a-SiO2/largely crystalline HfO2 with a dipole layer of mixed oxide, 50% Ge plus 50% Mo was studied in r2SCAN with HSE06's opening (remark: a learned potential made the glass), where its computed bandgap (slab calculation) equals 3.257 eV. Within DFT (r2SCAN), silicon replacing germanium at the interface between NiGe(001) and Ge(001) (1.03×10¹⁴ cm⁻²) (remark: the Fermi level reaches a band edge; an idealized interface; this method failed its lab check) is found to have a change in the conduction-band Schottky barrier with dopant segregation (doped − undoped) of 0.00 eV. Within DFT (r2SCAN), GaN covered by Mg0.6Ta0.4O1.6 (remark: a learned potential made the glass) is found to have a density ρ of the insulating film of 5.632 g/cm3 and an insulator ε_∞ of 3.326. P21/c TaON(100) on Pnma Cd2GeAs4(001) was studied in r2SCAN+rVV10, where its work of separation equals 0.65 J m-2, its shortest nearest-neighbor distance across the interface equals 2.32 angstrom and its interfacial dipole equals 0.57 eV. Within r2SCAN+rVV10, Au(001) on Zr-ended SrZrO3(101) (orthorhombic perovskite structure) (remark: this method failed a lab check: a work of adhesion's change between two substrates) is found to have a work of separation of 1.19 J m-2, a work of adhesion (capped at twice the metal surface energy) of 1.19 J m-2 and a Young contact angle θ_Y of 98 degrees. Within r2SCAN+rVV10, the ZrB2(10-11)/BeO(11-20) interface (remark: this method failed a lab check: work of separation) is found to have a work of separation of 0.50 J m-2. Within r2SCAN+rVV10 with dielectric-dependent hybrid r2SCAN band edges, MgGeP2(110)/MgGeAs2(110) (remark: not checked against measurements) is found to have a valence band offset (film relative to the substrate) of -0.53 eV and a conduction band offset (film relative to the substrate) of 0.05 eV. Fm-3m Li3Sb(111) on P63/mmc BN(0001) was studied in r2SCAN+rVV10 with HSE06 band edges, where its valence band offset (film relative to the substrate) equals 4.33 eV and its conduction band offset (film relative to the substrate) equals -0.16 eV.